DFT results

* Ca3NSb in #194: r²SCAN shifted to the HSE06 gap refractive index in the long-wavelength limit 2.87, optical permittivity ε_opt 8.22, index of refraction at 589 nm 3.31, zero-frequency electronic birefringence Δn(0) 0.220, Δn at 589 nm 0.104, optical absorption edge at 1 μm⁻¹ (direct transitions only) 1.56 eV
* Ag2GeS2Se2Sr in #5: r²SCAN shifted to the HSE06 gap refractive index in the long-wavelength limit 2.54, optical permittivity ε_opt 6.43, index of refraction at 589 nm 2.75, zero-frequency electronic birefringence Δn(0) 0.190, Δn at 589 nm 0.274, optical absorption edge at 1 μm⁻¹ (direct transitions only) 2.44 eV
* Cd4O5Sr in #87: r²SCAN shifted to the HSE06 gap refractive index in the long-wavelength limit 2.16, optical permittivity ε_opt 4.69, index of refraction at 589 nm 2.28, zero-frequency electronic birefringence Δn(0) 0.014, Δn at 589 nm 0.004, optical absorption edge at 1 μm⁻¹ (direct transitions only) 2.69 eV
* YAgS2 in Pnma: r²SCAN shifted to the HSE06 gap refractive index in the long-wavelength limit 2.72, optical permittivity ε_opt 7.42, index of refraction at 589 nm 3.04, zero-frequency electronic birefringence Δn(0) 0.148, Δn at 589 nm 0.265, optical absorption edge at 1 μm⁻¹ (direct transitions only) 2.21 eV
* C13H13N3O in #7: r²SCAN+rVV10 shifted to the HSE06 gap refractive index in the long-wavelength limit 1.81, optical permittivity ε_opt 3.27, index of refraction at 589 nm 1.87, zero-frequency electronic birefringence Δn(0) 0.261, Δn at 589 nm 0.305, Abbe number Vd 16
* C12H10Mn2N4O10 in P21/c: r²SCAN+rVV10 shifted to the HSE06 gap refractive index in the long-wavelength limit 1.70, optical permittivity ε_opt 2.89, index of refraction at 589 nm 1.73, zero-frequency electronic birefringence Δn(0) 0.254, Δn at 589 nm 0.278, Abbe number Vd 25
* Sr3Ca2Si2N6 in C2/c: r²SCAN shifted to the HSE06 gap refractive index in the long-wavelength limit 2.15, optical permittivity ε_opt 4.63, index of refraction at 589 nm 2.24, zero-frequency electronic birefringence Δn(0) 0.042, Δn at 589 nm 0.062, Abbe number Vd 17
* BeSnTe4Tl2 in #121: r²SCAN+rVV10 shifted to the HSE06 gap refractive index in the long-wavelength limit 3.46, optical permittivity ε_opt 12.0, index of refraction at 589 nm 4.28, zero-frequency electronic birefringence Δn(0) 0.252, Δn at 589 nm 1.134, optical absorption edge at 1 μm⁻¹ (direct transitions only) 1.33 eV